Compound; System; Functional; Remark; Fraction of the mode's kinetic energy on one P atom 2.23 Å from the defect P atom; Fraction of the mode's kinetic energy on one P atom 2.26 Å from the defect P atom; Fraction of the mode's kinetic energy on one P atom 2.28 Å from the defect P atom
indium phosphide InP; Mg-on-In substitution complexed with antisite P on the In sublattice, charge -1, C1 symmetry, local vibrational mode: the 10th highest of 14 found about its light atoms, mostly of atoms other than the defect's P and Mg, in a phonon gap; DFT (r2SCAN); further local modes may be missing; 0.36; 0.35; 0.11